Calculated properties

- W2S3Se in #6, free-standing 2D crystal, 2 layers thick: vdW-DF (remark: doubtful) ionization potential 5.9 eV
- (11-20) In2GaSb3 surface in #156, 9.0 Å thick film: AM05 ionization potential 4.4 eV
- InGaS2 in Pmn21, (100) surface, 3.8 Å film: r²SCAN ionization potential 6.2 eV
- (11-20) LaAgO2 surface in #166, 7.6 Å thick film: GGA-PBEsol ionization potential 4.3 eV